DFT results

We ran PBEsol on Ge1 O4 Ti1 [C2/m] (C2/m ordering, 25% unlike pairs) and found that its median energy of the optical transitions is 6.722 eV.
When Ag3 Te4 V1 [P4̄3m] is calculated with r2SCAN+SOC, the volume is 32.8 Å³/atom.
We ran HSE06 on CeAs5 [P21/m] (at 3 GPa) and found that its density of states within about 0.4 eV of the Fermi level is 0.176 states/eV per atom and its largest spin moment on one atom is 0.966 μB.
We ran r2SCAN on Ba1 Hf1 O8 Sb2 [C2/m] (constrained to the BaHfAs₂O₈ lattice) and found that its mean electron mass is 0.49 m_e.
When O4 Si1 Zn2 [I4/mmm] is calculated with MACE-MPA-0 (machine-learned potential) (remark: without LO-TO splitting), the top optical phonon is 819 cm-1.
We ran r2SCAN on Au1 Ru1 Sc2 [P4/mmm] (remark: doubtful) and found that its energy relative to the Fm-3m order is -72.17 meV/atom.
We ran PBEsol on ordered Sr₀.₅Ca₀.₅S₂ [C2/m] and found that its bulk modulus is 47 GPa.
We ran MS2 on Bi2 O7 Sr2 [C2/m] (remark: doubtful: it includes the strain energy of another functional's geometry) and found that its energy of formation is -1.69 eV/atom.
When LiGa2PSe2 [I-4m2] is calculated with MS2, the calculated smallest direct gap is 1.864 eV.
We ran PBEsol on Ca1 O5 Sr1 Te1 [Cm] (remark: doubtful) and found that its hole mass (harmonic mean over directions) is 3.249 m_e.
We ran r2SCAN on Co1 Cu3 Ti4 [I4mm] (-1.6% (001) biaxial strain) and found that its density of states within about 0.2 eV of the Fermi level is 0.731 states/eV per atom, its energy relative to the unstrained cell is 3.187 meV/atom and its mean in-plane stress, positive in tension is -2.329 GPa.
When wurtzite-stannite MgCu₂SiSe₄ is calculated with r2SCAN, the mean electron mass is 0.17 m_e.
We ran GFN1-xTB (tight binding) on Si5 Sn1 [P3̄m1] and found that its volume is 23.3 Å³/atom.
When In2Al4N5As [P3m1] is calculated with r2SCAN, the volume is 13.7 Å³/atom.
When C1 N6 O1 [Pnma] is calculated with HSE06+D3(BJ), the calculated smallest direct gap is 4.894 eV.
We ran PBEsol on Cu2 Si4 V1 Zr1 [P4mm] and found that its density is 5.756 g/cm³, its mean distance to the nearest neighbour is 2.477 Å, its lattice constant a is 3.571 Å, its lattice constant c is 8.634 Å and its mean distance from the Si site to its first shell of neighbours is 2.608 Å.